| Compound | Space group | Case | Functional | Distance between the Ta-Al neighbours that the load stretches most (at 0% tensile strain) [Å] | Distance between the Ta-Al neighbours that the load stretches most (at 1% tensile strain) [Å] | Distance between the Ta-Al neighbours that the load stretches most (at 2.5% tensile strain) [Å] | Distance between the Ta-Al neighbours that the load stretches most (at 5% tensile strain) [Å] | Distance between the Ta-Al neighbours that the load stretches most (at 7.5% tensile strain) [Å] | Distance between the Ta-Al neighbours that the load stretches most (at 10% tensile strain) [Å] |
|---|---|---|---|---|---|---|---|---|---|
| intermetallic TaAl3 | I4/mmm | D022 structure, under a constant hydrostatic tension of 2 GPa, in tension along [001], other stresses relaxed, stress and strain counted from the hydrostatic state | r²SCAN | 2.875 | 2.889 | 2.910 | 2.947 | 2.985 | 3.024 |